Computed values

Q: What does DD-RSH-CAM give for Bi incorporated on the Al sublattice in ordered In0.25Al0.75As (P-43m) (chemically ordered alloy)?
A: The minimum Bi–As interatomic distance in charge state +2 is 2.68 Å and the distance of the Bi atom from the lattice site, charge +2 is 0.00 Å.